Computed values

* SiHOC(CF3)(CHC(CF3)(O)) on Ir(100): rev-vdW-DF2 shortest interfacial O–Ir bond, adsorbate O to surface Ir 2.03 Å, shortest interfacial C–Ir bond, adsorbate C to surface Ir 2.13 Å, shortest interfacial Si–Ir bond, adsorbate Si to surface Ir 2.35 Å, largest O-C bond length inside the adsorbate 1.39 Å, largest C-C bond length inside the adsorbate 1.55 Å, d_O–Si of the adsorbed species 1.68 Å